Compound; Space group; Case; Functional; Remark; Result
Ge1 Mg1 Pd1 Pt1; F-43m, #216; (110) surface plane, film thickness 4.4 Å; HSE06; -; density of states within about 0.2 eV of the Fermi energy 0.382 states/eV per atom
TiAlV2C4; C2/m; (010) surface, 4.4 Å film; PBEsol; doubtful: the cells may differ in a second way, such as a distortion that only some of them made, so their differences needn't come from the stated change; density of states within about 0.2 eV of the Fermi energy 0.422 states/eV per atom
L21 ZrNi2Sn; -; (110) surface plane, film thickness 8.8 Å; LDA; -; density of states within about 0.2 eV of the Fermi energy 0.754 states/eV per atom
Co1 Ni2 Si4 V2; P3m1, #156; (11-20) surface plane, film thickness 5.6 Å; PBEsol; -; "density of states within about 0.2 eV of the Fermi energy 0.727 states/eV per atom; spin polarization near E_F 22.91 %; maximum local spin moment 1.722 Bohr magnetons"
La4PdZn; P4/mcc; (101) surface, 9.3 Å film; WC; -; density of states within about 0.2 eV of the Fermi energy 1.316 states/eV per atom
Co1 Ni3 Pt3; R3m, #160; (11-20) surface plane, film thickness 6.6 Å; PBEsol; -; "density of states within about 0.2 eV of the Fermi energy 1.498 states/eV per atom; spin polarization near E_F -52.91 %; maximum local spin moment 2.039 Bohr magnetons"
Ta4Nb2C5; C2/m; (110) surface, 13.5 Å film; BEEF-vdW; -; density of states within about 0.2 eV of the Fermi energy 0.427 states/eV per atom
Ag2Cu7Al3; Imm2; (010) surface, 16.6 Å film; HISS; -; density of states within about 0.2 eV of the Fermi energy 0.209 states/eV per atom